P on C's site next to interstitial C in 4H-SiC in P63mc was studied in HSE (remark: P_C–C_i(+3) has rearranged away from the named sites; shallow levels aren't counted), where its upper limit of the stable charge-state range equals 3 e.
Within HSE, an Al–F defect pair (Al(Hf)–F(i)) in monoclinic hafnium dioxide (remark: Al_Hf–F_i(0) can rearrange into a lower defect; Al_Hf–F_i can rearrange into a lower defect; shallow levels aren't counted) is found to have an upper limit of the stable charge-state range of 0 e.
A Si–vacancy defect pair (Si(Ga)–V(Ga)) in alpha-gallium mononitride was studied in HSE (remark: shallow levels aren't counted), where its upper limit of the stable charge-state range equals 1 e and its q_min (most negative stable charge) equals -2 e.
Within HSE, a N–H defect pair (N(O)–H(i)) in theta-aluminium oxide (remark: shallow levels aren't counted) is found to have an upper limit of the stable charge-state range of 2 e and a q_min (most negative stable charge) of -2 e.
H in an interstitial position in wurtzite aluminium nitride was studied in HSE (remark: shallow levels aren't counted), where its upper limit of the stable charge-state range equals 1 e and its q_min (most negative stable charge) equals -1 e.
A Ge–Sr defect pair (Ge(Zr)–Sr(Zr)) in monoclinic zirconium oxide in P21/c, no. 14 was studied in HSE (remark: the host may rearrange around Ge_Zr–Sr_Zr(+1); a lower state of Ge_Zr–Sr_Zr(+1) may be missing; shallow levels aren't counted), where its upper limit of the stable charge-state range equals 1 e.